Computed values

P₄Sr₃ (010) (space group Fdd2, orthorhombic), film 8.6 angstroms in thickness
functional: PBEsol
surface energy σ: 0.60 J/m^2

MgCd4Se5 (space group R3m)
functional: PET-OMat-S (machine-learned potential)
incompressibility: 45 GPa